Si (silicon) (space group Fd-3m), ordered alloy formed by replacing 1 out of every 8 Si atoms with B, P-43m Si7B cell, zero net charge, [111] tensile loading, transverse and shear stresses relaxed; r2SCAN; distance between the Si-B neighbours that the load stretches most (at 0% tensile strain): 2.065 Å; distance between the Si-B neighbours that the load stretches most (at 1% tensile strain): 2.073 Å; distance between the Si-B neighbours that the load stretches most (at 2.5% tensile strain): 2.086 Å; distance between the Si-B neighbours that the load stretches most (at 5% tensile strain): 2.105 Å; distance between the Si-B neighbours that the load stretches most (at 7.5% tensile strain): 2.146 Å; distance between the Si-B neighbours that the load stretches most (at 10% tensile strain): 2.197 Å
tetragonal CaGa4 (space group I4/mmm), crystal structure from r2SCAN; r2SCAN + spin-orbit coupling + Boltzmann transport with a constant relaxation time (remark: the same calculation in r2SCAN missed its lab check on Hall coefficients for a constant mean free path; so anisotropic that a polycrystal's value can lie far from the mean); ordinary weak-field Hall coefficient at 295 K (negative if electron-like) (field along a): 1.96 ×10⁻¹⁰ m³/C; ordinary weak-field Hall coefficient at 295 K (negative if electron-like) (field along c): 4.73 ×10⁻¹⁰ m³/C; ordinary weak-field Hall coefficient at 295 K (negative if electron-like) (averaged over directions): 2.88 ×10⁻¹⁰ m³/C
gas-phase dissociative electron attachment e⁻ + PO(OMe)2 → P(OMe)2⁻ + O; r2SCAN-D4//ωB97X-D3(BJ) (remark: not checked against measurements); thermochemical threshold energy at 0 K: 5.11 eV
the reaction SiCH3* → CH3* + Si* on Co/Si-terminated CoSi(100) precovered with 7.7 O per nm², 1.17 nm² cell; RPBE//rev-vdW-DF2 (remark: the layer has a lower arrangement that the search missed; the surface itself rearranges; counts from the reactant's rearranged layer); energy of the transition state less that on the clean surface, both relative to the gas: 0.39 eV